Simulation summary

When V3Mn4Ga in Im-3m, cubic is calculated with r²SCAN, the shear modulus is 80 GPa and the Young's modulus is 190 GPa. We ran r²SCAN+rVV10 on LaHfO2(AsO4) in Pc, monoclinic and found that its magnetic moment is 0.00 μB/atom. When Co3Ni4B3 in P63mc, hexagonal is calculated with r²SCAN, the formation energy is -0.19 eV/atom. We ran r²SCAN+rVV10 on YBiIn2O6 in P21/m, monoclinic and found that its volume is 13.2 Å³/atom.